Computed values

At the r²SCAN level, NbMoWPt2Si6 in P1, no. 1 shows a computed band gap of 0.00 eV.

As measured, unstrained Cu2ZnGeS4 (phase not stated) has a refractive index of 2.65 (at 886 nm, at photon energy 1.4 eV). According to r²SCAN, stannite-type CZGS (+2% uniaxial strain along [001]) has an onset of the high-absorption region (α ≥ 10/μm) of 1.893 eV, a R(589 nm) of 26.62 %, an index of refraction n for 589 nm light of 3.005, an optical constant k at λ = 589 nm of 0.584, an index of refraction n for 193 nm light of 2.502 and an optical constant k at λ = 193 nm of 1.533.

At the HSE level, BaSr3O3 in Imm2 (-1% biaxial strain in the (001) plane) shows a computed min. direct gap of 0.693 eV.

At the r²SCAN level, PbSnSeTe in Pmm2, no. 25 (-1.2% biaxial strain in the (001) plane) shows a cell parameter a of 4.360 Å, a unit cell dimension b of 6.247 Å, a unit-cell edge length c of 9.073 Å, a ρ_calc of 7.156 g cm⁻³, an average nearest-neighbor distance ⟨d_NN⟩ of 3.005 Å and a min. Pb–1NN distance of 3.004 Å.

At the HISS level, the Mn-Li-Au compound Mn2Li3Au3 in Pmmm, no. 47 (remark: not the ground state) shows a net magnetic moment μ of 1.19 μB per atom.

At the PBEsol+DMFT level, GeNbF6 in Fm-3m, no. 225 shows a maximum dynamically screened moment of a d shell in the paramagnetic state of 0.925 μ_B and a highest instantaneous on-site magnetic moment of the d electrons of 1.340 μ_B.

At the r²SCAN+rVV10 level, Ge3S4Te2 in P-3m1, no. 164 shows a heat of formation of -0.15 eV/atom.

According to LDA, La4TiAsTe2 in P2/m, no. 10 has a net magnetic moment μ of 0.39 μB per atom.

According to WC, Zn2SnSiAs4 in I-4, no. 82 has a heat of formation of -0.11 eV/atom.

According to OFR2, delafossite YCuO2 in R-3m (remark: doubtful) has a hole effective mass (harmonic mean over directions) of 2.515 m₀.

According to HSE, Hg2CdSTe2 in I-4m2 (on the lattice of Hg2ZnSTe2) has a computed band gap of 0.67 eV.

According to PET-OMat-S (machine-learned potential), fct CoPt (-0.75% biaxial strain in the (001) plane) has a ΔE vs. the undeformed cell of 1.445 meV/atom and a ⟨σ_∥⟩ (tension positive) of -2.338 GPa.

At the GGA-PBEsol level, the Hf-Co-Zn compound Hf2Co2Zn in P4/mbm, no. 127 shows a computed band gap of 0.00 eV.

At the PET-OMat-S (machine-learned potential) level, the Ta-Hf-W compound Ta4HfW5 in P4/mmm, no. 123 shows a Hill-averaged shear modulus G_H of 58.23 GPa, an isotropic Young's modulus in the Voigt–Reuss–Hill (VRH) scheme of 160.3 GPa, an elastic constant C11 of 302.9 GPa, an elastic constant C12 of 176.2 GPa, an elastic constant C13 of 173.6 GPa and an elastic constant C33 of 301.8 GPa.

According to LC-ωPBE, arsenic pentachloride (AsCl5) in P21/c, no. 14 has a computed band gap of 8.11 eV.

According to PET-OMat-S (machine-learned potential), copper germanium telluride (Cu2GeTe3) in Imm2, no. 44 (at 2 GPa) has a compression modulus of 58 GPa.

At the r²SCAN level, kesterite Cu2ZnSnSe4 in I-4 (-1% uniaxial strain along [100]) shows a ΔE vs. the undeformed cell of 0.356 meV/atom and a uniaxial stress (+ tensile, − compressive) of -0.461 GPa.

According to GGA-PBEsol, In2GaAs3 (indium gallium arsenide) in C2/m, no. 12 (at 2 GPa) has a near-Fermi-level density of states (DOS, window half-width ≈ 0.4 eV) of 0.320 states/eV per atom.

At the optB88-vdW level, the Pt-Cu-Al compound Pt3Cu2Al in Cmmm, no. 65 shows a volume per atom of 14.2 Å³ per atom.

According to SevenNet-l3i5 (machine-learned potential), LaZrNbO6 (lanthanum zirconium niobium oxide) in P-31c, no. 163 (on the lattice of LaTiNbO6) has a compression modulus of 171 GPa.

According to r²SCAN, FrRbNaSb in P-3m1 has a computed band gap of 0.60 eV.

According to GGA-PBEsol, Ca2N2Br in C2/c, no. 15 has a computed band gap of 0.00 eV.

Experimentally, unstrained Cd3PCl3 (phase not stated) has an optical gap of 2.7 eV (UV-visible absorption). At the HSE level, Cd3PCl3 in Pm, no. 6 (on the lattice of Cd3AsCl3) shows a computed band gap of 2.08 eV.

At the GGA-PBEsol level, KHgO in C2/m shows an average O-site bond length (7 nearest neighbors) of 2.685 Å.

According to HSE, Ni2PdIn2 in P3m1 (on the lattice of Ni2CuIn2) has an elastic constant C33 of 284.4 GPa, an elastic constant C44 of 32.30 GPa, a polycrystalline Poisson's ratio ν (Hill average) of 0.362, a longitudinal acoustic velocity (polycrystalline average) of 4.530 km s⁻¹, a transverse elastic wave velocity in the polycrystal of 2.104 km s⁻¹ and a Debye temperature from elastic constants of 279.9 K.

At the GGA-PBEsol level, LaSnO2Br in I4mm, no. 107 shows a volume per atom of 19.8 Å³ per atom.

At the MS-B86bl level, Mo2InGaO8 (molybdenum indium gallium oxide) in Imm2, no. 44 shows a net magnetic moment μ of 0.17 μB per atom.

At the optB88-vdW level, 1T-platinum(IV) sulfide in P-3m1, no. 164 (+4.5% shear strain between [11-20] and [0001]) (remark: doubtful) shows a hole effective mass (harmonic mean over directions) of 0.461 m₀.

According to HSE12, C9H3F2NO2S in C2/c, no. 15 (remark: doubtful) has a hole effective mass (harmonic mean over directions) of 3.927 m₀.

According to Stillinger-Weber (force field), Zn4S2SeTe in P3m1, no. 156 (+2% uniaxial strain along [0001]) has a volume per atom of 23.2 Å³ per atom.

At the PET-OMat-S (machine-learned potential) level, ZnGaSbS in R3m, no. 160 shows a compression modulus of 49 GPa.

At the vdW-DF-cx level, potassium hexafluoroaluminate (K3AlF6) in I4/mmm, no. 139 (remark: doubtful) shows a hole effective mass (harmonic mean over directions) of 6.155 m₀.